RbKIn2Sb2H2 (No. 6) / GGA-PBEsol / enthalpy of mixing ΔH_mix from the R3m end members KInSbH and RbInSbH 0.271 meV atom⁻¹
RbK3In4Sb4H4 (No. 160) / HSE / enthalpy of mixing ΔH_mix from the R3m end members KInSbH and RbInSbH 0.336 meV atom⁻¹